When AuRhS2 (P2/c) is calculated with MACE-MPA-0 (machine-learned potential), the average volume per atom is 19 Å^3/atom.
When Bi2InSr (P4/mmm) is calculated with HSE06 hybrid DFT, the average volume per atom is 31 Å^3/atom.